1. rutile tin(IV) oxide in P42/mnm, +2.4% uniaxial deformation along [100]: PET-OMat-S+D3(BJ) (machine-learned potential) directionally averaged lattice thermal conductivity κL at 300 K 34.63 W m⁻¹ K⁻¹, κL perpendicular to c at 300 K 28.86 W m⁻¹ K⁻¹, lattice contribution to the c-axis thermal conductivity at 300 K 46.17 W m⁻¹ K⁻¹, average κL at 300 K (isotopically pure) 36.42 W m⁻¹ K⁻¹ [observed: unstrained SnO2 (P42/mnm): thermal conductivity = 0.302 W/(cm K) (ceramic, 310.5 K, 98 wt% SnO2, bulk density 6.56 g/cm3); unstrained SnO2 (rutile, P42/mnm): thermal conductivity = 55 W/(m K) (in the basal plane); unstrained SnO2 (tetragonal, P42/mnm): thermal conductivity = 51.4 W/(m K) (single crystal, along c, 298 K, laser flash)]
2. InCr2B in P63/mmc: DFT-r2SCAN (remark: without LO-TO splitting) highest Γ-point phonon frequency 669 cm^-1
3. InTi4N2S in P-6m2: DFT-HSE06 density of states within about 0.2 eV of the Fermi energy 0.400 states/eV per atom
4. Heusler AlNi2Ta: BLYP ΔEf -0.5 eV/atom
5. AuLaPbSeTe2 in Cmcm: DFT-r2SCAN (remark: doubtful) direction-averaged optical dielectric constant 13.75, orientationally averaged refractive index in the long-wavelength limit 3.708
6. B3As2Sb in Imm2, +1.2% biaxial strain in the (010) plane: DFT-HSE06 theoretical Eg (direct) 2.061 eV
7. GaInMg4P2N8 in Pm: DFT-r2SCAN mass per unit volume 4.131 g cm⁻³, mean nearest-neighbor separation 1.797 Å, length of lattice vector a 5.150 Å, b lattice parameter 6.295 Å, length of lattice vector c 5.651 Å, angle between the a and c axes of the conventional cell 90.11 deg
8. HfY2As3 in P-3m1, lattice parameters set to Y2HfP3 values: DFT-PBEsol density of states within about 0.2 eV of the Fermi energy 0.263 states/eV per atom, direction-averaged Drude plasma frequency 4.178 eV, Drude ħω_p (ab-plane component) 4.525 eV, c-axis Drude plasma frequency 3.378 eV, (ρλ)_avg over directions 21.31 10⁻¹⁶ Ω m², resistivity–mean free path product in the basal plane 18.12 10⁻¹⁶ Ω m²
9. ZnCuAgSiSe4 in I-4: DFT-PBEsol second-order elastic constant C33 88.83 GPa, second-order elastic constant C44 31.34 GPa, Poisson's ratio (Voigt–Reuss–Hill average) 0.346, longitudinal sound velocity vl (polycrystalline) 4.247 km/s, aggregate shear-wave velocity VS 2.060 km/s, Debye temperature ΘD from the average sound velocity 245.6 K
10. Al4ZrHf7 in Cm: DFT-r2SCAN density of states within about 0.4 eV of the Fermi energy 0.603 states/eV per atom, maximum phonon frequency at Γ (simulation cell) 337.0 cm^-1, enthalpy of mixing ΔH_mix from the P-62m end members Zr2Al and Hf2Al 4.097 meV atom⁻¹
11. Pb3SnSe4 in R-3m, -3% biaxial strain in the (0001) plane: DFT-PBEsol energy difference ΔE with respect to the unstrained lattice 12.06 meV atom⁻¹, average of the two in-plane principal stresses (tension taken as positive) -2.329 GPa
12. CaGeIn4Se8 in R3m: DFT-PBEsol (remark: without LO-TO splitting) highest Γ-point phonon frequency 245 cm^-1